When ZnS (P63mc) is measured, the band gap is 3.85 eV (4H). With HSE03, we obtain for 4H-ZnS a computed E_g of 3.29 eV. As measured, unstrained In2O3 (Ia-3) has a band gap of 2.6 eV (298 K, indirect). Calculations on rhombohedral In2O3 (R-3, no. 148) (strained +1.8% in shear between [0001] and [11-20]) with HSE06@PBE yield a computed E_g of 2.62 eV. With DFT (LDA), we obtain for D023 Pd3In a computed E_g of 0.00 eV. With r2SCAN+rVV10, we obtain for a sheet of PtSe a computed E_g of 0.00 eV.